Simulation summary

crystal, symmetry, case, functional, remark, top optical phonon [cm⁻¹]
CsCaLaBr6, P312, -, r²SCAN, without LO-TO splitting, 206
RuAl2, Fddd, -0.75% uniaxial strain along [010], PBEsol, without LO-TO splitting, 469
BaSrMg4In2Ga2, Amm2, -, HSE06, without LO-TO splitting, 228
KSnFI2, P21/m, -, SevenNet-l3i5+D3(BJ) (machine-learned potential), doubtful: it relaxed to a cell whose proportions differ from the given one's by over 8%; without LO-TO splitting, 327